Calculations on the ligand transfer F* + BCl3 → Cl* + BFCl2, which hands Cl to a top Zn atom (originally bonded to 4 F and 1 O) on fluorinated wurtzite ZnO(10-10), with 11.9 F per nm² (1.34 nm² cell) with r²SCAN+rVV10 (remark: this method missed its lab check on barriers; a higher saddle may lie on the way; no saddle was found; the surface is metastable, as it has a lower form) yield a transition-state energy relative to the initial state of the path of 0.00 eV and an overall barrier height with desorption, max(Ej − Ei) for state j after state i of 0.43 eV.
With ωB97M-V/C-PCM//B3LYP-D4 with no outer waters and a literature proton hydration energy, we obtain for the aqueous equilibrium [MoO2(H2PO4)2(H2O)2] ⇌ [MoO2(H2PO4)2(OH)(H2O)]⁻ + H⁺ (ligand, in any protonation state: phosphate) (remark: the same calculation in ωB97M-V/SMD missed its lab check) an acidity constant pK_a at 25 °C of -8.5.